DFT results

According to optB88-vdW//rev-vdW-DF2, the carbon-depositing step CCHC* → CHC* + C* on the (211) face of iridium (remark: not checked against measurements) has a Δ_rE for separately adsorbed species of -0.41 eV. At the r2SCAN ΔSCF on r2SCAN+rVV10 geometries level, an N atom (in C8H24N4Ta; bonded to 2 C and Ta; N-C 1.45 to 1.46 Å, N-Ta 2.00 Å; one of 2 alike) of the adsorbed product of the step Ta(NMe2)5 → Ta(NMe2)4* + NMe2* on pristine surface of amorphous InGaZnO₄ (areal coverage of 0.86 per square nanometer) (remark: not checked against measurements; one small patch, and a learned potential made the glass; the product may have lower forms) shows a core-level N 1s binding-energy shift (relative to N bonded to 2 C and Ta in gaseous Ta(NMe2)5, the mean over its unlike such atoms) of 1.09 eV, an initial-state part of the N 1s shift (relative to N bonded to 2 C and Ta in gaseous Ta(NMe2)5, the mean over its unlike such atoms) of 1.99 eV and a final-state (screening) part of the N 1s shift (relative to N bonded to 2 C and Ta in gaseous Ta(NMe2)5, the mean over its unlike such atoms) of -0.90 eV. According to rev-vdW-DF2//r2SCAN+rVV10, the reaction Ge2H6(g) → Ge2H5* + H* (dissociative adsorption) at neighbouring atoms of two dimers in one row (bare Si and bare Si) on 2×1 reconstruction of the clean Si(001) surface (2.36 nm² supercell) (remark: not checked against measurements) has an adsorption energy prior to reaction, negative for binding of -0.67 eV and a reaction energy ΔE, separated reactants → product of -2.24 eV. According to PBEsol ΔSCF on r2SCAN+rVV10 geometries, a surface Ta atom (bonded to 5 N, and to O of the adsorbate; 0.6 Å below the adsorbate-free surface's top heavy atom) beside reacted CO (turned into CNO (with N from the slab, on Ta)) on bare cubic TaN(100), distorted (coverage 0.65 per nm²) (remark: its lab check passed, but had no case like this; the thin slab distorts; the surface is metastable, as it has a lower form; includes a rearrangement of the slab; the slab is probably too thin, so it may be 0.4 eV off; other products may be lower) has a Ta 4f7/2 BE shift from the substrate signal of -0.09 eV. At the PBEsol on rescaled r2SCAN geometries level, a single Cl atom inserted into amorphous Ta₄N₅ (average over structural realizations, fractional occupancy 0.5 at the lowest-energy site, at equilibrium in an ideal Cl₂ atmosphere) (remark: not checked against measurements; a most stable site has a host atom moved to another place, and a lower one may have been missed; the glass itself settled at a site, which makes this unsure; a learned potential made the glass) shows a log₁₀ P (gas pressure P in bar) at 25 °C of -13.9, a log₁₀ P (gas pressure P in bar) at 100 °C of -9.2 and a log₁₀ P (gas pressure P in bar) at 400 °C of -0.9. According to r2SCAN, Al at a Σ = 13 (31-40)[0001] symmetric tilt GB in hexagonal close-packed Ru (solute at the most compressed Ru site of the GB, 1 atom per 0.83 nm²) (remark: this method missed its lab check) has a solute binding energy relative to a substitutional site in bulk Ru, negative if bound of -0.50 eV. According to ωB97M-V//ωB97X-D3(BJ), gaseous SeO(OH) (name: hydroxooxoselenium) has a Se(4p) character of the hole left by vertical ionisation of 56 %, an O(2p) character of the hole left by vertical ionisation of 42 % and an rms radius of the orbital vacated by ionization without geometry relaxation of 1.5 angstrom. At the r2SCAN level, amorphous HfO₂ with one added Co atom (charge state q = 0, lowest-energy site per supercell, averaged over supercells) (remark: a learned potential made the glass) shows a Bader charge on the Co atom of 0.41 e and a total magnetization of 1 μB. At the ωB97M-V//ωB97X-D3(BJ) level, the gas-phase dissociative ionization e⁻ + SnH2(OMe)2 → SnH2(OMe)⁺ + OCH3 + 2 e⁻ (remark: not checked against measurements) shows a thermochemical onset at 0 K of 10.60 eV. At the PBEsol level, Al-substituted polar orthorhombic HfO₂ with Al on 6.25% of cation sites and 1.56% of the O sites vacant to compensate it (coherently strained (001) film, +1% biaxial, disorder represented by one Hf₃₀Al₂O₆₃ quasirandom cell, single ferroelectric domain, 1-axis long, 3-axis parallel to the fluorite-referenced polarization) (remark: not checked against measurements) shows a C11 of 291 GPa, a C22 of 367 GPa, a C33 of 375 GPa, a C23 of 123 GPa, a C13 of 91 GPa and a C12 of 103 GPa. According to HSE06 ΔSCF on r2SCAN+rVV10 geometries, an O atom (bonded to C and Al; accepting an H bond from O; one of 2 alike) of intact adsorbed Al(OMe)3 on (101) face of alpha-cristobalite SiO₂ carrying 4.9 hydroxyls per square nanometre as single silanols (areal coverage of 0.61 per square nanometer) (remark: its lab check passed, but had no case like this) has a binding energy E_b of the oxygen 1s level with respect to the vacuum level of the surface without adsorbates (calibrated to one measured line) of 537.01 eV and an O 1s BE shift from the substrate signal of -0.94 eV. At the rev-vdW-DF2//r2SCAN+rVV10 level, the reaction Hf(NMe2)4 → Hf(NMe2)3* + NMe2* (Hf(NMe2)4 = tetrakis(dimethylamido)hafnium) at a full inhibitor layer of butylphosphonic acid (bound by BuPO3H2 + OH* → PC4H10O3* + H2O; 5.6 per nm²), less one molecule per cell, on Cu2O(100) with 5.6 bridging OH per nm² (a model of copper's native oxide) (1.43 nm² cell) (remark: not checked against measurements; from a constrained structure, not a true saddle; the reference layer relaxed to a lower form) shows a transition-state energy referenced to the reactants at infinite separation of 7.61 eV and an activation barrier from the adsorbed state of 8.25 eV. At the B3LYP-D4/C-PCM with no outer waters level, aqueous-phase [Au(C₂H₃N₃)(OH)] (linear, singlet, ligand bound by 1 ring N, protonated at ring N; ligand, in any protonation state: 1,2,4-triazole) shows a gold–ring nitrogen bond length of 2.027 angstrom and an Au–OH bond length of 2.008 angstrom. According to transition-state theory on r2SCAN+rVV10 (no better than guessing on published processes), the initial uptake of MoCl5 after the inhibitor (dimethylamino)trimethylsilane (100 Pa; a layer with a one-molecule gap in each cell wherever it stays, which leaves bare HfO2 with none) on bare Mo(110) versus bare amorphous HfO2 (precursor pressure at the surface 10 Pa) (remark: this method missed its lab check on sticking probabilities; first steps on ideal surfaces, not a film's selectivity; one patch of a glass that a learned potential made; this approach missed its lab check on selectivity; uptake on Mo(110) may be too high; uptake on bare HfO2 may be too high) has a log10 of the uptake rate on Mo(110) over that on bare HfO2 (250 °C) of 0.0, a log10 of the uptake rate on Mo(110) over that on bare HfO2 (400 °C) of 0.0 and a log10 of the uptake rate on Mo(110) over that on bare HfO2 (550 °C) of 0.0. According to r2SCAN+rVV10, 1T-TiS₂ monolayer, free-standing, with adjacent upper-face and lower-face S vacancies at minimum separation and one Bi atom (as adsorbed) has a Bader charge on the Bi atom of 0.06 e, a Hirshfeld magnetic moment of Bi of 0.01 μB, a total magnetization of 3 μB, a shortest Bi-S distance of 2.72 angstrom and a shortest Bi-Ti distance of 2.93 angstrom. At the r2SCAN+rVV10 level, one Ne atom in amorphous Al2O3 (at one cell's lowest site, centred 2.51 Å from the nearest atom of the undisturbed glass, closest contact Ne to O 2.57 Å) (remark: not checked against measurements; a learned potential made the glass) shows an incorporation energy E_inc (free-gas reference, negative means bound) of 0.21 eV and a solution-energy zero-point correction ΔE_ZPE of 0.03 eV. According to r2SCAN, PdGa5 [I4/mcm] (r2SCAN structure) has an areal ballistic conductance for transport normal to the (001) plane of 0.549 ×10¹⁵ S/m², an areal ballistic conductance for transport normal to the (100) plane of 0.287 ×10¹⁵ S/m², an areal ballistic conductance for transport normal to the (110) plane of 0.278 ×10¹⁵ S/m², an areal ballistic conductance for transport normal to the (101) plane of 0.400 ×10¹⁵ S/m² and an areal ballistic conductance for transport normal to the (111) plane of 0.366 ×10¹⁵ S/m². According to scalar-relativistic LDA, a pair of neutral He and Ti atoms in vacuum (zero of energy at infinitely separated atoms, lowest electronic state obtained) (remark: not checked against measurements) has a two-body interaction energy at 0.25 Å separation of 714.0 eV, a two-body interaction energy at 0.3 Å separation of 483.2 eV, a two-body interaction energy at 0.35 Å separation of 335.0 eV, a two-body interaction energy at 0.4 Å separation of 237.6 eV, a two-body interaction energy at 0.45 Å separation of 172.5 eV and a two-body interaction energy at 0.5 Å separation of 128.1 eV. According to PBEsol, P in place of an interfacial Al atom in the Al₃Sc(111)/Ti(0001) coincidence cell (area per solute 0.87 nm², surface cell ratio 1:4, relative rotation 0°, residual Ti strain -1.6% / -1.6%) (remark: the same calculation in r2SCAN missed its lab check; an idealized interface, with no sites tried inside the Ti; a lower structure may exist; a lower, rearranged form isn't counted; the conductor would break within itself first) has a ΔW_sep per solute atom (Rice-Wang), solute on the Al₃Sc fracture surface, negative for embrittlement of -0.22 eV. At the r2SCAN-D4//ωB97X-D3(BJ) level, the gas-phase dissociative ionization e⁻ + nacnac → CH3NC(CH3)CHCCH3 + NMe⁺ (rearranged) + 2 e⁻ (parent molecule: the neutral radical of the N,N'-dimethyl-2,4-pentanediiminato ligand) (remark: not checked against measurements) shows a thermochemical onset at 0 K of 11.58 eV. According to LAK on r2SCAN geometries, an H atom (neighbours Zn at 1.74 Å (which has 3 O), Zn at 1.75 Å (3 O); nearest O at 2.42 and 2.45 Å) with the most spin in its sphere at interstitial H (charge 0; as H on metal; nearest metals Zn at 1.7 Å, Zn at 1.7 Å, Ga at 2.8 Å, Zn at 2.8 Å and Zn at 3.1 Å) in amorphous In-Ga-Zn oxide (In:Ga:Zn = 1:3:6) (remark: a learned potential made the glass; the structure isn't a minimum in HSE06; this form is never the stable one in HSE06) has a ¹H isotropic hyperfine parameter a of 627 MHz, a smallest-magnitude eigenvalue of the ¹H hyperfine matrix of 625 MHz, a ¹H A-tensor principal value (middle by absolute value) of 626 MHz and a ¹H A-tensor principal value (largest by absolute value) of 630 MHz. At the r2SCAN+rVV10 level, monoclinic HfO₂ (P21/c) (in-plane lattice fixed to the polar phase's (111) plane at +2% biaxial strain, most stable orientation of this phase) shows an average AIM (Bader) charge of Hf of 2.72 e and an average AIM (Bader) charge of O of -1.36 e. According to r2SCAN+rVV10, one Ar atom in a-Si₂N₂O (static structure, most stable location in one simulation box, center-to-nearest-atom distance in undisturbed glass: 2.67 Å, shortest contact: Ar···O 2.79 Å) (remark: a learned potential made the glass) has an Ar Bader charge of -0.01 e, a Δr_max of the host atoms of 0.12 angstrom and a strain energy E_strain of the host glass of 0.07 eV. At the rev-vdW-DF2 level, the CH₃C(C)O/Mo(110) adsorption system shows a shortest C–Mo bond length between adsorbate and surface of 2.01 angstrom, a shortest O–Mo bond length between adsorbate and surface of 2.08 angstrom, a longest carbon-carbon bond length in the adsorbate of 1.50 angstrom, a length of the C–H bond in the adsorbed state of 1.10 angstrom and a length of the C–O bond in the adsorbed state of 1.41 angstrom.